Computed values

When BaPbHfSnO6 [P4mm] (1 + 1 superlattice) is calculated with SevenNet-0 (machine-learned potential), the formation energy is -2.4 eV/atom.